Calculated properties

We ran r2SCAN on HSE06 geometries on the H_i–Sc_Hf center in orthorhombic HfO2 (space group No. 29) (charge -1, spin 1/2, about C1 symmetry, nucleus: Sc with 7 O at 2.11 to 2.31 Å and 1 H at 2.39 Å, part of the defect, 2.39 Å from the atom with the most spin) (remark: transition-metal guests' couplings missed their lab check; this charge is never the stable one; the electron may be partly the host's own) and found that its Fermi contact hyperfine coupling of ⁴⁵Sc is -3.96 MHz and its b(⁴⁵Sc) (where A_∥ = a + 2b) is -0.51 MHz.
When the reaction TaHCp2(NH)* → TaHCp2* + NH* on N-terminated ε-TaN(10-11) is calculated with RPBE//rev-vdW-DF2 (remark: this method puts whole depositions too far uphill; an adsorbate's ring lies on the surface, and has nearly left its metal), the reaction energy with each species adsorbed separately is -0.52 eV.
When a substitutional aluminum impurity at the Σ5 (210)[001] symmetric tilt grain boundary in face-centered cubic copper (0.14 nm² of GB area per Al atom, stretched perpendicular to the GB plane at 0 K, in-plane lattice parameters fixed, bicrystal of 30 sites, 3.6 Å minimum width, GBs 12 Å apart, strain measured from the undoped bicrystal length, tension taken as positive) is calculated with r²SCAN (remark: not fully relaxed), the stress along the loading direction at 23.25% strain is 13.2 GPa and the stress along the loading direction at 24% strain is 13.0 GPa.
When Si-O bond breaking by H2O in the water-solvated Si(OSiH3)F2-OSiH3 cluster model of SiO2 (in water alone, 1 additional explicit solvent water, associative mechanism) is calculated with LC-ωPBE-D3(BJ)/SMD//B3LYP-D4 (remark: this method missed its lab check; the change with temperature is unreliable), the log10 of the Eyring rate constant per bond (s⁻¹) in pure water at 80 °C is 0.8 and the log10 of the Eyring rate constant per bond (s⁻¹) in pure water at 160 °C is 1.4.
When substitutional Na on the Ta site in amorphous Ir45Ta55 (site average) is calculated with PBEsol on r2SCAN geometries (remark: not checked against measurements; a learned potential made the glass; only 2 sites gave a value), the E_f of the substitutional defect relative to bulk Na and bulk Ta is 3.24 eV.
We ran PBEsol on rescaled r2SCAN geometries on the point defect O_i in cubic PtAl2 (space group No. 225) (energetically most favorable site, gaseous O2 as the O reservoir) (remark: not checked against measurements; the lowest interstitial has a host atom off its site, which may take a high barrier to reach; in the undisturbed crystal it would dissolve less, bind to vacancies more strongly and perhaps move faster) and found that its E_sol (no ZPE) is -2.28 eV and its solution energy including r2SCAN zero-point energy is -2.26 eV.
We ran LDA on rutile TiO2 with 4 V for Ti and 1 Ti vacancy in 12 formula units (lowest arrangement found, stress-free, space group P1, the ideal rutile cell's axes a ≤ b, single domain at 0 K and fixed strain) (remark: the same calculation in r2SCAN+rVV10 missed its lab check; the cell is polar, so this may be a frozen ferroelectric's response; undoped rutile TiO2 comes out much too soft) and found that its smallest principal value of the zero-frequency dielectric tensor is 83.8, its middle eigenvalue of ε_static is 88.6 and its highest principal value of the static permittivity tensor is 136.
When gaseous AlF3(SMe2) (name: (dimethyl sulfide)trifluoroaluminium) is calculated with G0W0@ωB97X-D3(BJ)//ωB97X-D3(BJ) (remark: not checked against measurements), the binding energy of occupied level 2, counted from the highest, with levels of like energy grouped is 13.1 eV, the binding energy of occupied level 3, counted from the highest, with levels of like energy grouped is 13.9 eV, the binding energy of occupied level 4, counted from the highest, with levels of like energy grouped is 14.3 eV, the binding energy of occupied level 5, counted from the highest, with levels of like energy grouped is 14.3 eV, the binding energy of occupied level 6, counted from the highest, with levels of like energy grouped is 14.6 eV and the binding energy of occupied level 7, counted from the highest, with levels of like energy grouped is 14.9 eV.
We ran ωB97M-V//ωB97X-D3(BJ) on dissociative electron ionisation of an isolated La(OAc)3 molecule into La(OAc)2⁺, neutral OAc and 2 outgoing electrons (remark: not checked against measurements) and found that its reaction threshold energy from thermochemistry at 0 K is 10.92 eV.
When the band of the wag of CH2 bonded to C and N (mixed with the umbrella of CH3 bonded to C; 2 modes per cell) at the reacting site before the step N-Hf(NH2)(NEtMe)2* + NH3 → N-Hf(NH2)2(NEtMe)* + HNEtMe (earlier: Hf(NEtMe)4 binds at N-H and loses NEtMe as HNEtMe, then NH3 replaces the grafted group's NEtMe with NH2, releasing HNEtMe) on β-Si3N4(0001) with surface densities of 6.0 nm⁻² for NH2 and 6.0 nm⁻² for NH (cell area 1.5 nm²) is calculated with GGA-PBEsol (remark: not checked against measurements), the IR band intensity per simulation cell (electric field along the surface normal) is 1.7 km/mol.
When randomly placed Cu atoms on Ir sites in cubic Ir (space group No. 225) (5.8 defects per 100 lattice sites, static lattice, directionally averaged) is calculated with LDA + Kubo-Greenwood on PBEsol geometries, the residual electrical resistivity is 20.5 μΩ cm and the ratio of residual resistivity ρ_0 to defect content is 3.6 μΩ cm per % of sites.
When bulk GaAs (F-43m) in which Ca substitutes for 6.25% of the Ga (N_Ca = 1.4×10²¹ cm⁻³) (periodically doped with neutral impurities, r2SCAN cell parameters from before doping, excluding SOC) is calculated with HSE06 on r2SCAN geometries (remark: not checked against measurements), the energy difference between the valence band edge and the Fermi level (E_v − E_F) is 0.251 eV and the E_C − E_F is 1.596 eV.
We ran ωB97M-V//ωB97X-D3(BJ) on the gas-phase dissociation AsMe2(NiPr2)⁺ → AsMe2 + NiPr2⁺ (rearranged) (remark: not checked against measurements; the ion is at best metastable) and found that its dissociation energy at 0 K is -0.18 eV.
We ran LDA on r2SCAN+rVV10 geometries on a free-standing (101) film of 6 cation layers cut from tetragonal (P42/nmc) ZrO2 (indexed on a 3.6 × 3.6 × 5.2 Å cell, with 2 H2O taken up on each face, doped with 1 Ge for Zr per 45 Å² cell, dopants in the middle layers) (remark: not checked against measurements; sensitive to the arrangement of H) and found that its magnitude of the change in the vacuum-level step ΔE_vac due to doping is 0.01 eV.
We ran r2SCAN+rVV10 on a 3-layer stack of α-In2Se3-type Ga2Se3 (fourfold side down) in AbBcA BcCaB CaAbC stacking (stacking notation starts at the bottom, capitals mark anions) and found that its lattice constant set equal to that of the freestanding monolayer is 3.776 Å.
We ran PBEsol ΔSCF on r2SCAN+rVV10 geometries on a Ru atom (bonded to 3 O of the surface) of the adsorbed product of the step O-H* + O-Ru(EtCp)* → (O)2Ru* + EtCpH (earlier: Ru(EtCp)(dmpd) binds at O-H and loses dmpd as Hdmpd; dmpd = 2,4-dimethylpentadienyl) on amorphous SiO2 with a surface OH density of 4.1 nm⁻² (coverage 0.69 × 10¹⁴ cm⁻²) (remark: not checked against measurements; one small patch, and a learned potential made the glass; the surface is metastable, as it has a lower form; the product may have lower forms; less sure, as electrons probably drifted into a level that the hole pulls down; about the mean of a spin-split line; functionals disagree widely; less sure for a transition metal in a compound) and found that its core-level Ru 3d5/2 binding-energy shift (relative to Ru bonded to 10 C in gaseous Ru(EtCp)(dmpd)) is 2.61 eV.
We ran PBEsol on HSE06 geometries on the Ti_Hf–N_O center in hafnon (HfSiO4) (charge 0, spin 1/2, about Cs symmetry, nucleus: O with 1 Si at 1.62 Å, 1 Hf at 2.09 Å and 1 Ti at 2.26 Å, 2.75 Å from the atom with the most spin, mean of 2 alike) and found that its isotropic hyperfine parameter a for ¹⁷O is -3.57 MHz, its A_dip(¹⁷O) (A∥ = A_iso + 2A_dip) is -3.42 MHz, its ¹⁷O C_Q is 2.85 MHz and its N↑ − N↓ in the atom's Voronoi cell is 0.019 electrons.
When the point defect Mo_In in bixbyite In2O3 (space group No. 206) (charge +1, spin 1, on the In site with 6 O at a mean 2.19 Å, about C2 symmetry, nucleus: In with 6 O at 2.11 to 2.24 Å, 3.85 Å from the atom with the most spin, mean of 2 alike) is calculated with r2SCAN on HSE06 geometries (remark: rough, as it's sensitive to the k-mesh; the isotropic part lacks core polarization), the indium-115 isotropic HFC constant is 12.7 MHz and the ¹¹⁵In dipolar hyperfine coupling T (A∥ = A_iso + 2T) is 0.37 MHz.
We ran rev-vdW-DF2 on a single S atom adsorbed on clean TaC(100) (remark: the same calculation in r2SCAN+rVV10 missed its lab check on barriers) and found that its E_d (hopping, easiest direction) is 0.394 eV.
We ran HSE06 on the N_i–Zr_Al center in AlN (charge +1, spin 1/2, about C1 symmetry, nucleus: Al with 4 N at 1.85 to 1.87 Å, 2.7 Å from the atom with the most spin) (remark: the isotropic part lacks core polarization) and found that its smallest-magnitude principal value of the ²⁷Al hyperfine tensor is 53.4 MHz, its intermediate-magnitude principal value of the ²⁷Al hyperfine tensor is 53.6 MHz and its largest-magnitude principal component of A(²⁷Al) is 76.0 MHz.
When an O atom (bonded to 1 In and 2 Zn; 3.27 Å from the defect) at an O vacancy (charge +2; the missing O was bonded to 2 In, 1 Ga and 1 Zn; nearest metals Zn at 2.2 Å, In at 2.3 Å, In at 2.3 Å, Ga at 2.9 Å and Ga at 3.2 Å) in non-crystalline In–Ga–Zn oxide with [In]:[Ga]:[Zn] = 1:3:2 is calculated with LAK on r2SCAN geometries (remark: such values missed their lab check; a learned potential made the glass), the ¹⁷O C_Q is 5.50 MHz.
We ran GGA-PBEsol on the band of the scissor of CH2 bonded to C and S (one mode per cell) at the reacting site after the step EtSH → SEt* + H* (EtSH dissociates at a bond to H) on bare W(110) (1.1 nm² cell) (remark: not checked against measurements; the product may have lower forms) and found that its IR band intensity per simulation cell (electric field along the surface normal) is 1.2 km/mol.
We ran r²SCAN on a Ga atom (bonded to 4 O; 2.41 Å from the defect) at an O vacancy with one H 3.0 Å away (charge -1; as H on metal; the missing O was bonded to 2 Ga and 1 Zn; the metals nearest to the vacant site are Zn at 1.8 Å, In at 2.0 Å, In at 2.5 Å, Ga at 3.3 Å and Ga at 3.5 Å) in non-crystalline In–Ga–Zn oxide with [In]:[Ga]:[Zn] = 2:3:1 (remark: such values missed their lab check; a learned potential made the glass; metals trap two of the electrons, and in HSE06 such forms are almost never as stable as charge +1; includes a lasting rearrangement of the glass) and found that its NQCC C_Q for Ga-71 is -14.5 MHz and its EFG asymmetry parameter η is 0.25.
When a Ga atom (bonded to 4 O; 3.29 Å from the defect) at an O vacancy with one H 2.6 Å away (charge -1; as H on metal; the missing O was bonded to 4 Ga; the metals nearest to the vacant site are Ga at 1.5 Å, Ga at 1.8 Å, Ga at 2.3 Å, Ga at 2.3 Å and Ga at 3.3 Å) in amorphous-phase Ga2O3 is calculated with LAK on r2SCAN geometries (remark: such values missed their lab check; a learned potential made the glass; metals trap two of the electrons; the sign means little, as η is near 1), the NQCC C_Q for Ga-71 is -23.3 MHz.